Calculated properties

r2SCAN gives RuSi in contact with ZrO₂ (remark: a learned potential made the glass) a separated-electrode WF of 4.54 eV and a work of separation W_sep without relaxation of 1.67 J/m2. r2SCAN gives OsRh in contact with Al₂O₃ (remark: a learned potential made the glass) a separated-electrode WF of 4.68 eV and a work of separation W_sep without relaxation of 1.27 J/m2. r2SCAN gives MoTi in contact with ZrO₂ (remark: a learned potential made the glass) a separated-electrode WF of 3.79 eV and a work of separation W_sep without relaxation of 3.74 J/m2. r2SCAN gives AlLu in contact with ZrO₂ (remark: a learned potential made the glass) a separated-electrode WF of 3.23 eV and a work of separation W_sep without relaxation of 3.64 J/m2. r2SCAN gives AuCo on amorphous ZrO2 (remark: a learned potential made the glass) a separated-electrode WF of 4.86 eV and a work of separation W_sep without relaxation of 0.897 J/m2. r2SCAN gives Nb₃Ti in contact with HfO₂ (remark: a learned potential made the glass) a separated-electrode WF of 3.84 eV and a work of separation W_sep without relaxation of 3.41 J/m2. r2SCAN predicts that Os3Ni on amorphous Al2O3 (remark: a learned potential made the glass) has a separated-electrode WF of 4.71 eV and a work of separation W_sep without relaxation of 1.61 J/m2. r2SCAN predicts that Sc₃Hf in contact with HfO₂ (remark: a learned potential made the glass) has a separated-electrode WF of 3.19 eV and a work of separation W_sep without relaxation of 4.28 J/m2. r2SCAN gives AuY in contact with HfO₂ (remark: a learned potential made the glass) a separated-electrode WF of 2.99 eV and a work of separation W_sep without relaxation of 2.82 J/m2. r2SCAN predicts that Cr₃Zr in contact with HfO₂ (remark: a learned potential made the glass) has a separated-electrode WF of 3.49 eV and a work of separation W_sep without relaxation of 3.31 J/m2. r2SCAN predicts that Ca in contact with HfO₂ (remark: a learned potential made the glass) has a separated-electrode WF of 2.87 eV. r2SCAN gives Nb3Ta on amorphous ZrO2 (remark: a learned potential made the glass) a separated-electrode WF of 3.91 eV and a work of separation W_sep without relaxation of 3.39 J/m2. r2SCAN gives Ag₃Pt in contact with ZrO₂ (remark: a learned potential made the glass) a separated-electrode WF of 4.33 eV and a work of separation W_sep without relaxation of 0.663 J/m2. r2SCAN predicts that Mg₃Be in contact with Al₂O₃ (remark: a learned potential made the glass) has a separated-electrode WF of 3.57 eV. r2SCAN gives MgTi in contact with ZrO₂ (remark: a learned potential made the glass) a separated-electrode WF of 3.49 eV and a work of separation W_sep without relaxation of 2.47 J/m2. r2SCAN gives Nb₃Be in contact with HfSiO₄ (remark: a learned potential made the glass) a separated-electrode WF of 3.81 eV and a work of separation W_sep without relaxation of 2.14 J/m2.